Zr substituting for Al at the (211) twin boundary in θ-CuAl2, segregation site: most compressed Al, boundary area per solute atom = 0.74 nm² | r²SCAN (remark: not checked against measurements) | segregation energy relative to a substitutional site in bulk CuAl2 (negative = favorable segregation) 0.57 eV
substitutional Mn at an Al site of the coincidence interface joining Al-terminated θ-phase CuAl2(001) to Ta-terminated WC-structured TaN(0001), substitutional on Al (1.1 Å from the interface plane, one solute per 1.08 nm²), 3:15 commensurate cells, misorientation 15°, TaN strains 0.1% and -3.7% | r²SCAN (remark: not checked against measurements; an idealized interface, with no sites tried inside the TaN) | segregation energy relative to a substitutional site in bulk CuAl2 (negative = favorable segregation) -0.14 eV